Within SevenNet-l3i5 (machine-learned potential), Pd2ScHg in Fm-3m, cubic (remark: doubtful: the cell is unstable against strain in DFT) is found to have a second-order elastic constant C11 of 112.9 GPa, a second-order elastic constant C12 of 129.3 GPa and a second-order elastic constant C44 of 39.25 GPa.
Within PBE+D3(BJ), TaTe2 in P63/mmc is found to have a formation enthalpy of -0.3 eV per atom.